Calculated properties

1. beta-Si3N4 (P63/m), started as P63: WC relative total energy (P63/m phase taken as zero) 0.00 meV per atom